First-principles data

MoTe2 in P21/m / PBE / density of states within about 0.4 eV of the Fermi level: 0.366 states/eV per atom
Pb4FeRuTa2O12 in I4/mmm / PBE+U / density of states within about 0.4 eV of the Fermi level: 0.174 states/eV per atom / spin polarisation near the Fermi level: -67.30 % / largest spin moment on one atom: 4.028 μB
Al8Cu3Ir in #21 / SCAN / density of states within about 0.4 eV of the Fermi level: 0.356 states/eV per atom
Mo6S8Sn Chevrel phase, +1.6% uniaxial deformation along [0001], cell otherwise fixed / LDA (remark: doubtful) / density of states within about 0.4 eV of the Fermi level: 0.473 states/eV per atom
spinel Co3S4, +1.5% [001] uniaxial strain / r²SCAN / density of states within about 0.4 eV of the Fermi level: 0.644 states/eV per atom / energy relative to the unstrained cell: 1.171 meV/atom / uniaxial stress, positive in tension: 1.923 GPa
NbSe8TaW2 in #187, -1.5% [11-20] uniaxial strain / PBE / density of states within about 0.4 eV of the Fermi level: 0.372 states/eV per atom
CoNi3Si4Ti4 in #6, biaxial ε∥ = -1%, (001) plane / PBE / density of states within about 0.4 eV of the Fermi level: 0.628 states/eV per atom / energy relative to the unstrained cell: 2.708 meV/atom / mean in-plane stress, positive in tension: -3.193 GPa
AlB2InSb4 in #115, biaxial ε∥ = -2%, (110) plane / PBE / density of states within about 0.4 eV of the Fermi level: 0.125 states/eV per atom / energy relative to the unstrained cell: 6.415 meV/atom / mean in-plane stress, positive in tension: -2.118 GPa